DFT results

Q: What does PBEsol ΔSCF on r2SCAN+rVV10 geometries give for a Cl atom (bonded to Ta, and to Hf of the surface; Cl-Ta 2.48 Å, Cl-surface Hf 2.62 Å) of intact adsorbed TaCl5 on OH-terminated m-HfO$_{2}$($\bar{1}$11) (terminal OH: 2.3 nm⁻², bridging OH: 2.3 nm⁻²) (coverage 0.76 × 10¹⁴ cm⁻²) (remark: not checked against measurements; a bond of the surface opens)?
A: The Cl 2p3/2 CLS (ref. Cl bonded to Ta in TaCl$_{5}$ gas, heavy-neighbour distance 2.27 Å) is -2.01 eV.

Task: estimate the PBEsol ΔSCF on r2SCAN+rVV10 geometries result for a Cl atom (bonded to Si; accepting an H bond from N; one of 2 alike) of intact adsorbed SiCl4 on NH$_{2}$/NH-terminated β-Si$_{3}$N$_{4}$(0001) with 6.0 NH$_{2}$ nm⁻² and 6.0 NH nm⁻² (coverage 0.67 × 10¹⁴ cm⁻²) (remark: not checked against measurements).
Answer: Cl 2p3/2 core-level shift with respect to Si-bound Cl in gaseous SiCl$_{4}$ -3.98 eV

Q: What does HSE06 ΔSCF on r2SCAN+rVV10 geometries give for a Cl atom (bonded to 2 Zr of the surface) of reacted Si2Cl6 (split into Cl4Si2 (on O and Zr) and 2 × Cl (on Zr)) on bare m-ZrO$_{2}$($\bar{1}$11) surface (coverage 0.75 × 10¹⁴ cm⁻²) (remark: not checked against measurements; other products may be lower)?
A: The Cl 2p3/2 core-level shift with respect to Si-bound Cl in gaseous Si$_{2}$Cl$_{6}$ is -3.18 eV.

Q: What does r2SCAN ΔSCF on r2SCAN+rVV10 geometries give for a Cl atom (in Cl3Ti; bonded to Ti, and to Si of the surface; one of 2 alike) of reacted TiCl4 (split into Cl3Ti (on Ni and Si) and Cl (on Si)) on NiSi(010) (clean surface, Pnma indexing, b = shortest axis) (coverage 0.89 × 10¹⁴ cm⁻²) (remark: not checked against measurements; the thin slab distorts; the surface is metastable, as it has a lower form; other products may be lower)?
A: The Cl 2p3/2 CLS vs. Ti-bonded Cl in gas-phase TiCl$_{4}$ (WF of the adsorbate-free surface added) is -2.39 eV, the Cl 2p3/2 BE shift, initial-state part (adsorbate-free surface WF added, reference: Cl bonded to Ti in gas-phase TiCl$_{4}$) is 0.00 eV and the Cl 2p3/2 core-level shift minus its initial-state part, both relative to Cl bonded to Ti in gas-phase TiCl$_{4}$ and with the adsorbate-free surface work function added is -2.39 eV.

Task: estimate the HSE06 ΔSCF on r2SCAN+rVV10 geometries result for a Cl atom (in Cl2HMoO; bonded to Mo; one of 2 alike) of reacted MoO2Cl2 (split into Cl2HMoO (with H from the slab, on Ge) and O (on Si)) on Si$_{0.5}$Ge$_{0.5}$(100)-(2×1) with the dangling bond of every dimer atom saturated by one H (coverage 0.82 × 10¹⁴ cm⁻²) (remark: not checked against measurements; one random arrangement of the alloy; other products may be lower; less sure, as electrons probably drifted into a level that the hole pulls down).
Answer: Cl 2p3/2 core-level shift with respect to Mo-bound Cl in gaseous MoO$_{2}$Cl$_{2}$ -2.75 eV

Q: What does RPBE ΔSCF on r2SCAN+rVV10 geometries give for a Cl atom (in a molecule with no bond to the surface; bonded to 2 F) of intact adsorbed ClF3 on O(2×2)/Ru(0001) surface with hcp-site O at 1/4 ML coverage (coverage 0.99 × 10¹⁴ cm⁻²) (remark: not checked against measurements; partly dissociated, with a bond stretched by over 18%; at best metastable, as a reacted form is lower; a charge-transfer final state, so the main line may lie higher)?
A: The Cl 2p3/2 chemical shift from chlorine bonded to 3 F in the free ClF$_{3}$ molecule, vacuum-referenced by adding the adsorbate-free surface's work function is -6.65 eV.

Task: estimate the r2SCAN ΔSCF on r2SCAN+rVV10 geometries result for a Cl atom (bonded to Si) of intact adsorbed SiMe2Cl2 on clean Si(100)-p(2×2) with buckled dimers (coverage 0.85 × 10¹⁴ cm⁻²) (remark: not checked against measurements; at best metastable, as a reacted form is lower).
Answer: core-level Cl 2p3/2 binding-energy shift (relative to Cl bonded to Si in gaseous SiMe2Cl2) -0.10 eV, initial-state part of the Cl 2p3/2 shift (relative to Cl bonded to Si in gaseous SiMe2Cl2) 1.15 eV and final-state (screening) part of the Cl 2p3/2 shift (relative to Cl bonded to Si in gaseous SiMe2Cl2) -1.25 eV

Task: estimate the r2SCAN ΔSCF on r2SCAN+rVV10 geometries result for a Cl atom (in Cl3Ge; bonded to Ge; one of 2 alike) of reacted GeCl4 (split into Cl3Ge (on Al and O) and Cl (on Al)) on bare, unpassivated (0001) surface of the α polymorph of Al$_{2}$O$_{3}$ (coverage 0.73 × 10¹⁴ cm⁻²) (remark: not checked against measurements; other products may be lower).
Answer: Cl 2p3/2 core-level shift with respect to Ge-bound Cl in gaseous GeCl$_{4}$ -1.48 eV, Cl 2p3/2 binding-energy shift excluding final-state relaxation, relative to Cl bound to Ge in gaseous GeCl$_{4}$ -0.53 eV and final-state effect on the Cl 2p3/2 core-electron binding energy shift from Cl bonded to Ge in gaseous GeCl$_{4}$ -0.95 eV

Task: estimate the PBEsol ΔSCF on r2SCAN+rVV10 geometries result for a Cl atom (bonded to Si, and to Ir of the surface) of intact adsorbed SiMe3Cl on uncovered (111) face of iridium (coverage 0.98 × 10¹⁴ cm⁻²) (remark: not checked against measurements; at best metastable, as a reacted form is lower).
Answer: core-level Cl 2p3/2 binding-energy shift (relative to Cl bonded to Si in gaseous SiMe3Cl, after adding the adsorbate-free surface's work function) -0.47 eV

Task: estimate the PBEsol ΔSCF on r2SCAN+rVV10 geometries result for a Cl atom (in Cl2Si; bonded to Si; one of 2 alike) of reacted SiHCl3 (split into Cl2Si (on Ru), H (on Ru) and Cl (on Al and Ru)) on clean RuAl(110) (coverage 1.00 × 10¹⁴ cm⁻²) (remark: not checked against measurements; other products may be lower).
Answer: Cl 2p3/2 CLS vs. Si-bonded Cl in gas-phase SiHCl$_{3}$ (WF of the adsorbate-free surface added) -3.19 eV

Task: estimate the PBEsol ΔSCF on r2SCAN+rVV10 geometries result for a Cl atom (in CH3AlCl; bonded to Al) of reacted AlMe2Cl (split into CH3AlCl (on O) and CH3 (on Si)) on amorphous SiO2 with 4.1 F per nm² (coverage 0.69 per nm²) (remark: not checked against measurements; one small patch, and a learned potential made the glass; the surface is metastable, as it has a lower form; other products may be lower).
Answer: core-level Cl 2p3/2 binding-energy shift (relative to Cl bonded to Al in gaseous AlMe2Cl) -0.50 eV

Task: estimate the HSE06 ΔSCF on r2SCAN+rVV10 geometries result for a Cl atom (in AlClH2N; bonded to Al; accepting 2 H bonds from N) of the adsorbed product of the step N-AlMeCl* + NH3 → N-AlCl(NH2)* + CH4 (earlier: AlMe2Cl monomer binds at N-H and loses Me as CH4) on AlN(10$\bar{1}$0) with 1 ML of NH$_{2}$ on Al and 1 ML of H on N (1 ML = one per top-layer atom of that element) (coverage 1.08 × 10¹⁴ cm⁻²) (remark: not checked against measurements; the product may have lower forms).
Answer: core-level Cl 2p3/2 binding-energy shift (relative to Cl bonded to Al in gaseous AlMe2Cl) -1.99 eV